{"formula": "tetragonal ReNCl4", "sg": "I4", "case": "neutral O in an interstitial position, vs. pure elements, 24 atoms/cell", "xc": "rev-vdW-DF2", "defect formation energy [eV]": 0.11}
{"formula": "trigonal HfSSe", "sg": "P3m1", "case": "neutral Se vacancy, referenced to the elemental phases, 27 atoms per supercell, biaxial ε∥ = +1.5% in (0001)", "xc": "rev-vdW-DF2", "remark": "doubtful: it includes the strain energy of another functional's geometry", "defect formation energy [eV]": 3.44}